Relaxed structures from a DFT study of these cases:
- C on O's site with added H near the interface of amorphous Al2O3 on amorphous InGaZn4O7
- C on O's site near the interface of amorphous Al2O3 on amorphous InGaZn4O7

They can include metastable forms and reference structures, such as a clean host or a free molecule. Learned potentials proposed many of the starting structures, and made any amorphous part.

A periodic cell (Al52CGa11HIn11O154Zn44, charge +5), relaxed in HSE06:
274
Lattice="11 0 0 0 11 0 0 0 25.5228" pbc="T T T"
Zn 0.516 1.19 0.033
O 2.209 0.24 0.077
O 5.489 3.782 0.118
Zn 3.54 4.22 0.084
O 8.606 7.779 0.217
Al 10.614 4.495 0.26
Zn 10.587 7.882 0.398
Ga 6.651 0.466 0.495
Zn 5.195 8.748 0.452
In 7.564 5.847 0.597
O 3.285 8.758 0.69
O 7.038 9.709 0.706
O 3.105 5.712 1.228
Zn 8.687 2.202 1.363
O 6.03 7.201 1.4
O 4.003 1.847 1.649
O 10.481 1.457 1.782
O 7.799 3.833 1.99
Zn 1.293 5.875 1.953
O 6.864 1.296 2.135
In 5.763 3.162 2.146
O 10.866 4.399 2.061
O 0.678 7.711 2.223
In 7.824 8.368 2.17
Zn 4.511 6.481 2.33
Zn 2.326 8.789 2.387
O 8.532 6.445 2.498
Zn 10.74 10.825 2.737
Ga 3.084 0.921 2.94
Zn 0.445 2.733 3.047
O 1.746 10.595 3.039
O 4.978 4.819 3.274
O 9.481 9.356 3.282
In 9.062 4.704 3.419
O 3.738 7.883 3.523
O 2.253 2.377 3.79
Zn 10.596 7.724 3.822
O 4.459 10.998 3.819
Zn 6.372 0.691 3.863
O 6.84 8.946 3.921
O 2.021 5.476 4.287
Zn 4.917 9.159 4.302
O 5.369 2.402 4.53
O 10.323 3.366 4.64
In 3.472 3.912 4.57
H 6.99 8.239 4.601
O 10.495 0.362 4.755
Zn 5.957 5.65 4.755
Zn 2.597 7.245 4.919
Ga 9.037 10.173 4.921
O 9.921 6.218 4.978
Zn 1.246 10.416 5.023
O 7.648 4.584 5.093
O 0.965 8.438 5.154
O 7.668 0.349 5.274
Zn 4.331 0.929 5.575
In 0.499 4.864 5.571
Zn 9.69 1.848 5.826
O 6.876 7.07 5.752
O 4.779 4.646 6.038
Ga 8.4 6.061 6.063
O 2.583 0.218 6.241
In 6.512 3.159 6.201
O 5.242 9.607 6.183
O 1.944 3.639 6.567
C 9.595 9.226 6.675
O 3.069 7.875 6.785
Zn 6.663 10.836 6.908
Zn 1.743 1.748 7.032
O 5.454 1.444 7.141
O 8.272 2.365 7.214
In 1.018 7.976 7.244
Zn 6.074 8.124 7.207
O 9.034 8.266 7.233
O 10.704 9.676 7.203
Zn 3.608 9.751 7.207
O 0.718 5.957 7.385
O 10.877 1.615 7.478
O 8.685 5.516 7.772
Zn 4.658 4.877 7.921
O 6.307 4.017 8.301
Ga 1.814 4.132 8.383
O 6.864 9.573 8.427
Zn 9.751 2.878 8.464
O 5.369 6.824 8.543
Zn 3.41 7.073 8.546
Zn 0.015 0.171 8.688
Zn 4.22 1.387 8.688
Zn 10.277 5.847 8.741
Zn 7.013 2.3 8.822
O 2.547 2.384 8.906
Zn 7.145 5.639 8.932
O 3.952 10.454 8.955
O 3.153 5.19 9.079
O 0.129 4.074 9.236
O 1.927 8.131 9.257
In 8.462 8.739 9.52
O 9.573 10.446 9.73
O 5.739 1.439 10.019
O 10.219 7.334 9.976
O 8.61 2.286 10.136
Zn 5.691 10.268 10.069
O 1.192 0.129 10.202
O 7.511 7.037 10.308
Zn 5.572 7.291 10.498
In 2.806 9.75 10.614
Ga 0.924 7.409 10.689
Ga 8.558 0.538 10.875
In 2.16 1.853 10.998
O 4.641 8.839 11.157
O 7.328 10.219 11.191
Zn 0.307 4.426 11.261
Zn 3.399 5.172 11.272
O 6.555 3.989 11.383
O 1.568 5.859 11.395
Ga 5.376 2.534 11.453
O 3.702 3.273 11.544
Ga 8.311 3.583 11.483
Zn 10.85 10.195 11.469
O 9.473 4.972 11.664
O 3.476 0.397 11.764
Zn 8.853 6.919 11.797
O 1.194 8.834 11.812
O 4.902 6.2 11.993
O 0.631 2.733 12.097
O 9.713 0.502 12.272
O 9.441 8.638 12.532
Zn 6.375 5.348 12.906
O 8.386 2.604 13.041
Zn 4.689 7.944 13.014
O 5.641 1.609 13.111
Zn 7.815 9.625 13.06
Ga 10.184 2.052 13.234
Al 4.104 0.573 13.385
O 8.012 6.253 13.617
Zn 0.1 8.498 13.576
Zn 9.715 5.359 13.855
O 2.982 7.595 13.92
Zn 4.241 3.337 14.116
O 6.369 8.365 14.057
O 3.17 1.733 14.194
Ga 6.997 2.37 14.246
Zn 1.547 2.735 14.199
O 2.637 4.495 14.251
O 0.299 6.649 14.274
O 4.229 10.021 14.284
O 0.235 1.263 14.429
O 10.474 3.73 14.39
O 6.111 4.061 14.374
Al 2.12 6.169 14.446
O 7.199 10.69 14.585
O 1.194 9.657 14.705
Al 7.542 7.346 15.019
Al 2.826 9.03 14.956
Al 5.78 9.795 15.26
Al 0.324 10.972 15.539
O 7.744 1.88 15.837
O 9.078 7.781 15.847
O 9.665 10.411 15.936
Al 8.084 0.172 16.025
O 4.233 5.645 16.039
Al 10.717 3.755 16.137
Al 5.841 4.783 16.116
Al 0.089 6.756 16.124
O 4.532 3.207 16.191
O 1.765 6.039 16.195
O 6.691 6.392 16.185
O 1.453 3.225 16.288
Al 2.945 4.324 16.276
O 5.322 0.149 16.554
O 10.056 5.396 16.566
O 3.143 8.545 16.577
O 6.415 8.896 16.671
O 0.895 0.478 17.035
O 7.354 4.167 16.989
Al 9.699 8.982 16.993
O 0.313 8.246 17.069
Al 4.814 1.75 17.169
O 9.802 2.866 17.268
Al 3.452 6.39 17.51
Al 1.566 1.934 17.572
Al 7.918 2.539 17.583
Al 8.545 5.32 17.587
Al 6.372 7.432 17.794
Al 1.915 8.678 17.839
O 7.71 10.994 17.758
O 3.249 1.508 17.964
O 3.044 4.653 18.022
Al 6.064 10.219 17.994
O 6.135 2.346 18.235
O 5.003 6.481 18.447
O 7.753 6.579 18.541
O 2.406 7.215 18.64
O 9.453 9.425 18.688
O 2.192 10.038 18.876
O 1.045 2.887 18.956
O 8.76 1.882 19.122
Al 10.165 3.051 19.143
O 9.141 4.557 19.124
O 5.897 8.772 19.052
O 5.084 0.121 19.326
Al 8.918 0.122 19.269
Al 3.318 0.326 19.287
Al 2.461 4.113 19.575
Al 5.714 3.085 19.763
O 6.426 4.681 20.09
O 1.094 5.274 20.075
Al 5.155 5.905 20.118
O 0.693 8.382 20.145
Al 9.97 8.497 20.085
O 3.915 3.062 20.161
Al 8.144 5.615 20.169
O 10.662 0.228 20.297
Al 1.961 6.941 20.334
Al 1.17 10.114 20.438
O 9.273 6.998 20.482
Al 4.985 8.624 20.573
O 7.742 10.755 20.574
O 3.532 5.553 20.671
O 2.441 0.405 20.819
Al 6.1 0.311 20.878
O 10.486 3.032 20.982
O 3.26 8.313 20.973
O 5.897 2.036 21.173
O 5.764 7.143 21.252
Al 0.497 4.391 21.448
Al 10.714 1.42 21.673
O 9.526 9.162 21.689
O 5.263 9.96 21.661
Al 4.273 2.574 21.881
O 8.346 5.525 22.027
O 2.098 3.752 22.051
O 1.782 6.614 22.158
Al 9.016 7.265 22.22
Al 8.399 10.462 22.245
O 1.003 9.953 22.366
O 9.213 1.108 22.532
Al 3.209 5.293 22.492
Al 2.35 0.268 22.588
Al 2.832 8.12 22.699
O 3.95 1.117 22.834
O 4.654 4.063 22.826
O 6.817 0.29 22.989
O 1.039 1.531 22.955
O 10.75 4.806 23.01
Al 5.948 7.238 23.12
O 7.629 7.887 23.057
Al 8.921 4.536 23.313
O 4.12 6.879 23.298
O 10.403 7.465 23.345
O 7.513 3.352 23.38
Al 10.605 9.283 23.372
Al 5.073 10.524 23.389
Al 7.865 1.637 23.529
O 3.254 9.815 23.505
Al 1.581 3.204 23.747
Al 0.789 6.336 23.734
O 8.957 9.94 23.917
Al 6.012 4.189 23.973
O 2.272 5.076 24.103
O 5.798 8.879 24.133
O 6.443 5.862 24.231
O 1.861 7.855 24.231
Al 7.726 8.868 24.58
O 2.927 2.661 24.762
O 0.312 3.068 25.048
Al 2.123 9.519 25.012
O 5.06 0.342 25.103
O 9.01 4.712 25.088
O 0.295 9.586 25.091
Zn 3.204 6.812 25.154
O 7.993 1.438 25.258
Al 3.624 1.286 25.509
O 0.333 6.071 25.517

A periodic cell (Al52CGa11HIn11O154Zn44, charge +4, net moment 1 μB), relaxed in HSE06:
274
Lattice="11 0 0 0 11 0 0 0 25.5228" pbc="T T T"
O 2.172 0.295 0.018
Al 3.616 1.317 0.009
Zn 0.546 1.342 0.092
Zn 3.598 4.365 0.062
O 5.623 3.993 0.179
Zn 2.362 6.805 0.191
Al 10.648 4.6 0.341
O 8.518 7.612 0.302
Zn 5.012 8.556 0.287
Ga 6.673 0.489 0.444
Zn 10.537 7.874 0.387
In 7.318 5.672 0.496
O 7.033 9.719 0.602
O 3.163 8.765 0.751
O 5.931 7.122 1.345
Zn 8.614 2.355 1.403
O 3 5.564 1.482
O 3.971 1.862 1.676
O 10.427 1.583 1.798
O 6.842 1.373 2.069
O 7.783 4.056 2.142
O 0.745 7.598 2.149
In 7.643 8.383 2.069
O 10.758 4.534 2.16
In 5.702 3.211 2.26
Zn 4.464 6.469 2.459
Zn 2.29 8.837 2.514
Zn 1.341 5.725 2.602
Zn 10.688 10.874 2.611
Ga 3.013 0.969 2.975
O 9.435 9.401 2.989
O 1.636 10.664 2.996
Zn 0.313 2.778 3.172
O 8.032 6.691 3.381
O 4.968 4.875 3.461
O 3.6 7.816 3.615
Zn 6.137 0.608 3.689
In 9.064 4.867 3.661
Zn 10.599 7.81 3.67
O 2.157 2.406 3.813
O 6.785 9.058 3.842
O 4.311 10.898 3.782
O 5.32 2.43 4.301
Zn 4.897 8.994 4.391
O 1.921 5.388 4.492
Ga 8.786 10.242 4.577
O 10.196 3.337 4.739
In 3.396 3.859 4.678
O 10.307 0.305 4.771
O 10.146 6.291 4.878
Ga 7.641 7.705 4.878
O 0.934 8.514 5.006
Zn 1.107 10.476 4.997
O 7.442 0.351 5.068
Zn 5.887 5.46 5.072
Zn 2.521 7.216 5.156
Zn 4.189 0.388 5.685
O 7.694 4.407 5.8
O 8.868 8.784 5.77
In 0.266 4.853 5.904
O 6.333 7.068 5.91
Zn 9.582 1.766 5.966
In 6.298 2.809 6.103
O 2.349 0.223 6.246
O 4.722 9.543 6.245
O 4.696 4.374 6.264
In 10.689 8.088 6.636
O 1.759 3.667 6.781
O 3.238 7.275 6.945
Zn 6.842 0.006 6.958
O 5.218 1.304 7.019
Zn 1.615 1.737 7.081
O 7.924 1.758 7.14
C 8.087 4.785 7.122
H 8.036 5.881 7.143
Zn 5.596 8.216 7.362
Zn 3.017 9.549 7.386
O 9.369 4.394 7.471
O 0.392 6.315 7.506
O 10.779 1.396 7.597
Zn 4.243 5.682 7.647
O 1.062 9.16 7.845
O 7.141 4.296 8.039
O 6.809 9.594 8.307
Zn 1.917 7.21 8.39
Ga 1.999 3.939 8.621
Zn 0.259 10.753 8.649
Zn 4.22 1.209 8.683
Zn 10.065 2.814 8.661
O 5.51 6.763 8.72
Zn 7.209 2.408 8.809
In 8.557 8.644 8.886
O 2.558 2.194 8.967
Zn 10.209 5.801 9.046
O 3.966 10.3 9.001
O 3.126 5.19 9.224
O 0.345 4.08 9.477
Zn 6.804 5.584 9.546
O 9.601 10.268 9.663
O 5.79 1.628 9.839
O 8.332 6.753 9.786
O 8.749 2.291 10.092
O 2.686 7.743 10.064
Zn 5.778 10.21 10.076
O 1.24 0.05 10.318
Zn 4.657 7.394 10.287
O 10.849 6.995 10.433
Ga 8.694 0.493 10.782
In 2.895 9.777 10.787
In 2.165 1.793 11.068
O 6.67 4.071 11.136
Zn 3.525 5.087 11.275
Ga 1.382 7.307 11.311
O 4.822 8.98 11.344
O 7.259 10.535 11.271
Ga 5.44 2.518 11.39
Ga 8.415 3.564 11.453
Zn 0.459 4.512 11.46
Zn 10.839 10.04 11.46
O 3.773 3.221 11.561
Zn 9.196 7.037 11.618
O 9.568 4.924 11.714
O 3.607 0.47 11.798
O 5.013 6.21 11.887
O 9.876 0.57 12.145
O 1.303 8.936 12.113
O 0.768 2.762 12.219
O 1.844 5.745 12.178
O 9.454 8.752 12.541
Zn 6.476 5.42 12.844
O 8.425 2.575 12.99
Zn 4.818 7.912 13.033
Zn 7.766 9.69 12.986
O 5.703 1.687 13.096
Ga 10.254 2.053 13.227
Al 4.202 0.569 13.43
O 8.072 6.332 13.526
Zn 0.006 8.623 13.74
Zn 9.709 5.368 13.809
O 3.067 7.56 13.882
Zn 4.343 3.3 14.116
Al 2.083 6.085 14.114
O 6.443 8.405 14.069
Ga 7.076 2.409 14.238
Zn 1.653 2.669 14.235
O 0.253 6.697 14.201
O 3.278 1.672 14.317
O 6.218 4.117 14.309
O 2.754 4.423 14.284
O 4.277 10.004 14.321
O 0.276 1.252 14.448
O 10.45 3.735 14.385
O 7.238 10.736 14.587
O 1.259 9.641 14.864
Al 7.632 7.367 14.96
Al 2.889 8.948 14.959
Al 5.84 9.815 15.26
Al 0.388 0.006 15.605
O 7.808 1.912 15.833
O 9.141 7.843 15.786
Al 8.138 0.2 16.023
O 4.344 5.709 16.005
O 1.819 6.037 15.986
O 9.721 10.435 15.959
Al 10.751 3.786 16.114
Al 5.91 4.82 16.079
Al 0.18 6.754 16.053
O 4.654 3.266 16.169
Al 2.976 4.45 16.178
O 6.817 6.419 16.163
O 1.487 3.273 16.265
O 5.366 0.185 16.551
O 10.112 5.436 16.553
O 3.21 8.433 16.599
O 6.457 8.935 16.675
O 7.403 4.191 16.985
Al 9.751 8.983 16.987
O 0.897 0.559 17.105
Al 4.864 1.801 17.138
O 0.351 8.215 17.08
O 9.847 2.909 17.267
Al 3.529 6.516 17.415
Al 1.62 2.017 17.554
Al 7.963 2.57 17.581
Al 8.595 5.353 17.56
O 7.75 0.033 17.758
Al 6.444 7.473 17.772
Al 1.943 8.668 17.841
O 3.294 1.549 17.935
O 3.076 4.746 17.937
Al 6.101 10.261 17.979
O 6.179 2.361 18.242
O 5.053 6.554 18.41
O 7.806 6.607 18.528
O 2.435 7.209 18.631
O 9.487 9.446 18.679
O 1.1 2.959 18.942
O 2.225 10.049 18.854
O 5.961 8.826 19.045
O 8.804 1.914 19.119
Al 10.212 3.081 19.128
O 9.187 4.587 19.115
O 5.089 0.14 19.314
Al 8.952 0.153 19.266
Al 3.327 0.362 19.256
Al 2.509 4.199 19.484
Al 5.733 3.118 19.752
O 3.927 3.113 20.107
O 6.454 4.713 20.071
O 1.14 5.293 20.083
Al 8.182 5.639 20.146
Al 5.192 5.952 20.064
Al 10.001 8.528 20.082
O 0.727 8.414 20.165
O 10.68 0.244 20.288
Al 2.017 6.965 20.33
Al 1.192 10.146 20.427
O 9.297 7.032 20.467
Al 5.023 8.671 20.545
O 3.577 5.591 20.638
O 7.762 10.812 20.583
O 2.449 0.437 20.807
Al 6.106 0.352 20.834
O 10.542 3.019 20.973
O 3.3 8.353 20.974
O 5.874 2.062 21.166
O 5.847 7.191 21.169
Al 0.579 4.356 21.433
Al 10.754 1.414 21.692
O 9.524 9.188 21.686
O 5.304 10.001 21.655
Al 4.208 2.611 21.837
O 8.402 5.537 22.015
O 2.187 3.767 22.081
O 1.826 6.63 22.139
Al 9.023 7.289 22.194
Al 8.393 10.473 22.258
O 0.954 10.071 22.389
Al 3.282 5.351 22.496
Al 2.346 0.313 22.595
O 9.258 1.093 22.564
Al 2.955 8.084 22.728
O 3.944 1.149 22.815
O 4.677 4.058 22.804
O 6.846 0.316 23.041
O 1.065 1.613 22.994
O 10.805 4.807 22.988
Al 5.956 7.238 23.027
O 7.639 7.893 23.049
O 4.196 6.855 23.162
Al 8.973 4.569 23.322
O 10.409 7.484 23.312
O 7.566 3.366 23.373
Al 10.601 9.306 23.371
Al 5.072 10.574 23.374
Al 7.916 1.653 23.545
O 3.262 9.838 23.502
Al 0.795 6.358 23.635
Al 1.652 3.286 23.792
Al 6.037 4.183 23.891
O 8.947 9.906 23.943
O 2.318 5.125 24.124
O 6.485 5.848 24.086
O 5.775 8.867 24.093
O 1.902 7.873 24.197
Al 7.696 8.835 24.581
O 3.027 2.743 24.789
Al 2.097 9.549 24.992
O 5.055 0.392 25.092
O 0.408 3.199 25.134
O 9.031 4.732 25.126
O 0.275 9.537 25.112
O 8.032 1.507 25.279
O 0.362 6.139 25.435

A periodic cell (Al52CGa11HIn11O154Zn44, charge +3), relaxed in HSE06:
274
Lattice="11 0 0 0 11 0 0 0 25.5228" pbc="T T T"
Al 3.6 1.312 0
Zn 0.537 1.361 0.083
Zn 3.567 4.355 0.101
O 5.595 3.985 0.186
Zn 2.341 6.792 0.187
Al 10.631 4.606 0.34
O 8.495 7.605 0.281
Zn 4.98 8.532 0.279
Ga 6.655 0.481 0.434
In 7.292 5.664 0.522
Zn 10.516 7.88 0.462
O 7.004 9.711 0.568
O 3.128 8.756 0.752
O 5.881 7.104 1.329
Zn 8.605 2.334 1.4
O 2.954 5.565 1.498
O 3.954 1.844 1.666
O 10.426 1.587 1.772
In 7.62 8.389 2.039
O 6.83 1.344 2.064
O 7.76 4.021 2.133
O 10.746 4.511 2.144
O 0.66 7.614 2.218
In 5.683 3.178 2.28
Zn 4.432 6.452 2.482
Zn 2.246 8.807 2.52
Zn 10.703 10.86 2.549
Zn 1.281 5.746 2.644
O 9.389 9.465 2.871
Ga 2.998 0.956 2.977
O 1.624 10.646 2.988
Zn 0.305 2.763 3.178
O 7.976 6.664 3.31
O 4.951 4.848 3.468
In 9.044 4.837 3.641
O 3.537 7.791 3.628
Zn 6.135 0.523 3.666
O 2.156 2.403 3.799
Zn 10.522 7.846 3.791
O 6.677 9.045 3.768
O 4.288 10.875 3.765
O 5.317 2.378 4.297
Zn 4.825 8.972 4.402
O 1.919 5.379 4.501
Ga 8.806 10.262 4.508
O 10.322 0.309 4.747
O 10.195 3.295 4.734
In 3.371 3.85 4.711
O 10.142 6.186 4.788
Ga 7.579 7.709 4.792
Zn 1.097 10.449 5.009
O 7.433 0.306 5.057
Zn 5.882 5.438 5.078
O 0.889 8.498 5.121
Zn 2.472 7.206 5.207
O 8.956 8.697 5.472
Zn 4.208 0.422 5.657
O 7.698 4.387 5.774
In 0.254 4.85 5.903
O 6.325 7.064 5.884
Zn 9.61 1.753 5.967
In 6.326 2.773 6.077
O 2.367 0.255 6.202
O 4.719 4.33 6.269
O 4.739 9.564 6.25
O 1.778 3.657 6.767
In 10.657 8.174 6.826
O 3.332 7.224 6.933
O 5.235 1.296 7.02
Zn 6.833 10.972 6.956
Zn 1.627 1.731 7.091
O 7.941 1.73 7.123
C 8.115 4.774 7.089
H 8.074 5.87 7.096
O 9.4 4.375 7.425
Zn 5.589 8.192 7.356
Zn 3.075 9.637 7.402
O 0.48 6.305 7.486
O 10.797 1.381 7.611
Zn 4.289 5.637 7.663
O 1.224 9.201 7.918
O 7.184 4.297 8.022
O 6.84 9.562 8.307
Zn 2 7.239 8.362
Ga 2.01 3.951 8.607
Zn 4.257 1.245 8.699
Zn 10.09 2.815 8.662
O 5.543 6.742 8.726
In 8.682 8.631 8.703
Zn 0.276 10.743 8.686
Zn 7.25 2.411 8.79
O 2.578 2.206 8.977
Zn 10.249 5.843 9
O 4.035 10.335 9.026
O 3.167 5.159 9.241
O 0.359 4.087 9.465
Zn 6.885 5.605 9.518
O 9.617 10.274 9.712
O 5.817 1.69 9.828
O 8.397 6.752 9.767
O 8.774 2.304 10.097
O 2.744 7.739 10.07
Zn 5.848 10.168 10.061
O 1.273 0.069 10.343
Zn 4.711 7.385 10.298
O 10.919 6.92 10.467
Ga 8.713 0.498 10.797
In 2.934 9.789 10.775
In 2.188 1.811 11.081
O 6.695 4.086 11.161
Zn 3.551 5.085 11.272
Ga 1.444 7.308 11.314
O 7.239 10.62 11.322
Ga 5.477 2.531 11.398
Zn 0.471 4.555 11.437
O 4.858 8.979 11.351
Ga 8.438 3.573 11.456
Zn 10.855 10.05 11.454
O 3.808 3.227 11.621
Zn 9.229 7.067 11.562
O 9.583 4.93 11.745
O 3.621 0.477 11.81
O 5.021 6.213 11.913
O 1.323 8.94 12.105
O 9.894 0.578 12.171
O 0.785 2.794 12.222
O 1.884 5.75 12.203
O 9.462 8.745 12.549
Zn 6.505 5.425 12.837
O 8.441 2.589 13.002
Zn 4.828 7.913 13.037
Zn 7.776 9.699 12.982
O 5.716 1.699 13.114
Ga 10.273 2.072 13.227
Al 4.215 0.582 13.438
O 8.074 6.329 13.557
Zn 0.03 8.622 13.722
Zn 9.723 5.383 13.793
O 3.079 7.571 13.899
Zn 4.346 3.312 14.081
Al 2.102 6.093 14.125
O 6.446 8.41 14.081
Ga 7.089 2.425 14.242
Zn 1.663 2.686 14.236
O 0.274 6.705 14.223
O 3.286 1.68 14.33
O 6.222 4.125 14.318
O 2.761 4.429 14.309
O 4.284 10.017 14.329
O 10.463 3.755 14.397
O 0.285 1.277 14.464
O 7.247 10.732 14.6
O 1.264 9.653 14.861
Al 7.633 7.368 14.967
Al 2.895 8.966 14.963
Al 5.845 9.816 15.261
Al 0.394 0.017 15.603
O 7.809 1.917 15.842
O 9.126 7.853 15.81
Al 8.142 0.207 16.027
O 4.352 5.713 16.018
O 1.844 6.054 16.013
O 9.728 10.449 15.967
Al 10.756 3.798 16.122
Al 5.914 4.824 16.075
Al 0.199 6.758 16.068
O 4.649 3.271 16.171
Al 2.999 4.436 16.19
O 6.822 6.424 16.182
O 1.49 3.281 16.279
O 5.364 0.193 16.556
O 10.123 5.449 16.577
O 3.209 8.453 16.605
O 6.43 8.936 16.687
O 7.404 4.197 16.986
Al 9.754 8.994 16.988
O 0.905 0.557 17.109
Al 4.859 1.806 17.135
O 0.354 8.229 17.082
O 9.851 2.914 17.271
Al 3.506 6.518 17.409
Al 1.616 2.021 17.559
Al 7.963 2.581 17.581
Al 8.585 5.372 17.558
O 7.747 0.026 17.761
Al 6.428 7.478 17.779
Al 1.942 8.682 17.842
O 3.292 1.555 17.942
O 3.08 4.742 17.951
Al 6.092 10.265 17.981
O 6.176 2.365 18.242
O 5.03 6.572 18.419
O 7.786 6.609 18.544
O 2.418 7.215 18.63
O 9.487 9.449 18.683
O 2.22 10.054 18.866
O 1.095 2.956 18.951
O 8.8 1.915 19.116
Al 10.205 3.087 19.128
O 9.17 4.587 19.113
O 5.959 8.834 19.057
O 5.081 0.148 19.32
Al 8.944 0.154 19.265
Al 3.32 0.37 19.265
Al 2.499 4.2 19.496
Al 5.72 3.114 19.751
O 3.915 3.103 20.118
O 6.434 4.71 20.068
O 1.121 5.298 20.077
Al 8.165 5.639 20.146
Al 5.172 5.949 20.062
Al 9.993 8.525 20.082
O 0.718 8.42 20.173
O 10.672 0.252 20.292
Al 2.001 6.967 20.329
Al 1.179 10.151 20.435
O 9.3 7.022 20.465
Al 5.011 8.666 20.546
O 3.558 5.583 20.639
O 7.754 10.815 20.581
Al 6.098 0.348 20.842
O 2.438 0.437 20.817
O 10.526 3.029 20.974
O 3.288 8.346 20.975
O 5.871 2.061 21.168
O 5.828 7.183 21.17
Al 0.552 4.375 21.435
Al 10.741 1.424 21.694
O 9.506 9.187 21.678
O 5.286 9.998 21.653
Al 4.212 2.603 21.843
O 8.373 5.542 22.011
O 2.157 3.782 22.081
O 1.806 6.627 22.138
Al 9.007 7.292 22.187
Al 8.386 10.475 22.256
O 0.933 10.075 22.401
Al 3.26 5.346 22.501
Al 2.329 0.314 22.606
O 9.242 1.1 22.561
Al 2.94 8.078 22.728
O 3.931 1.147 22.819
O 4.657 4.053 22.809
O 6.831 0.313 23.028
O 1.052 1.62 22.99
O 10.771 4.827 22.984
Al 5.939 7.229 23.028
O 7.618 7.897 23.034
O 4.178 6.845 23.161
Al 8.94 4.584 23.33
O 10.39 7.487 23.302
O 7.54 3.37 23.375
Al 10.586 9.3 23.387
Al 5.055 10.56 23.374
Al 7.894 1.657 23.538
O 3.246 9.832 23.498
Al 0.769 6.367 23.639
Al 1.64 3.294 23.79
Al 6.011 4.183 23.908
O 8.932 9.905 23.938
O 2.296 5.127 24.131
O 6.474 5.846 24.092
O 5.745 8.854 24.082
O 1.884 7.87 24.192
Al 7.681 8.826 24.571
O 3.009 2.745 24.791
Al 2.074 9.541 24.992
O 5.037 0.387 25.08
O 0.386 3.212 25.112
O 9.009 4.738 25.131
O 0.255 9.522 25.126
O 8.011 1.504 25.268
O 0.339 6.154 25.442
O 2.151 0.296 25.509
